Calculated properties

ordered Hf0.8Zr0.2C (space group R-3m); DFT (PBE); ΔEf -0.99 eV per atom
TaSiC2 (space group P6_3mc); DFT (PBEsol); ΔEf 0.11 eV per atom
Ni3Sn4 (space group C2/m); DFT (PBE) (remark: doubtful: it includes the strain energy of another functional's geometry); ΔEf -0.11 eV per atom [expt.: formation enthalpy -168 kJ/mol, or -0.249 eV/atom (298 K)]
2H-WTe2 (space group P6_3/mmc), ultrathin sheet, 1 layer thick; DFT (PBE) (remark: doubtful: it includes the strain energy of another functional's geometry); ΔEf 0.04 eV per atom
Cd3Hg3Be2Zn4S12 (space group Cm); r2SCAN meta-GGA; ΔEf -0.70 eV per atom
V5B2Pb (space group I4/mcm); LAK (remark: doubtful: it includes the strain energy of another functional's geometry); ΔEf -0.20 eV per atom
AgTcO4 (space group I41/a); rSCAN (remark: doubtful: it includes the strain energy of another functional's geometry); ΔEf -1.23 eV per atom
ordered In0.8Al0.2Sb (space group Cm); vdW-DF-C09 (remark: doubtful: it includes the strain energy of another functional's geometry); ΔEf -0.07 eV per atom
rock salt TiN; DFT (PBEsol) (remark: doubtful: it includes the strain energy of another functional's geometry); ΔEf -1.95 eV per atom [expt.: formation enthalpy -338 kJ/mol (cubic, 298 K)]
ordered ZnS0.5Se0.5 (space group P6_3mc); PET-OMat-S (machine-learned potential); ΔEf -0.75 eV per atom
ordered Si0.5Ge0.5 (space group Pmma); DFT (PBE) (remark: doubtful: it includes the strain energy of another functional's geometry); ΔEf 0.02 eV per atom
Hf3Rh3Si2Ge (space group P-6); DFT (PBE); ΔEf -0.99 eV per atom
W2MoReS8 (space group Pmm2); DFT (PBE) (remark: doubtful: it includes the strain energy of another functional's geometry); ΔEf -0.69 eV per atom
beta-RuP4; DFT-LDA (remark: doubtful: it includes the strain energy of another functional's geometry); ΔEf -0.52 eV per atom
Cd2Mg3Zn5Te10 (space group Pm); PET-OMat-S (machine-learned potential); ΔEf -0.58 eV per atom
PbS (space group P63mc); DFT (PBEsol); ΔEf -0.49 eV per atom [expt.: PbS (Fm-3m): formation enthalpy -100 kJ/mol (298 K)]